First-principles data

Y2HfO5 (No. 63), (001)-plane biaxial strain: +1.2% by PBE0@PBE => calculated Eg (direct) 6.654 eV
CdSiP2 chalcopyrite by vdW-DF-cx => calculated Eg (direct) 1.319 eV [measured: smallest direct gap = 2.75 eV (chalcopyrite, 300 K, electroreflectance)]
CdAl4Sb4Se (No. 160) by HSE06 => calculated Eg (direct) 1.561 eV
C3BrN (No. 11), P = 4 GPa by HSE06+D3 => calculated Eg (direct) 4.337 eV, directionally averaged hole effective mass (harmonic mean) 1.073 m0
Mg4Zn3O7 (No. 166), R-3m ordered phase, 43% dissimilar pairs by LAK => calculated Eg (direct) 3.833 eV
monoclinic AlNbO4, +1.5% uniaxial deformation along [010], cell otherwise fixed by GW (G0W0 from HSE06) => calculated Eg (direct) 6.406 eV
Cu2GeS2Te (No. 44) by evGW@r2SCAN => calculated Eg (direct) 0.797 eV
BeZn3S3Se (P3m1) by PBEsol => calculated Eg (direct) 2.368 eV
β-GaS (P63/mmc), +1.5% uniaxial strain along [11-20], other dimensions held by r2SCAN+D3(BJ) => calculated Eg (direct) 2.053 eV [measured: unstrained GaS (P63/mmc): smallest direct gap = 2.8 eV (298 K, approximate one-photon absorption edge)]
wurtzite SiGe (P63mc) by GW (G0W0 from PBE) => calculated Eg (direct) 0.905 eV
Li2ZnGeTe4 (No. 121) by HSE06 => calculated Eg (direct) 1.377 eV, directionally averaged hole effective mass (harmonic mean) 0.372 m0
C4O2Se4 (No. 14), P = 6 GPa by LDA => calculated Eg (direct) 1.930 eV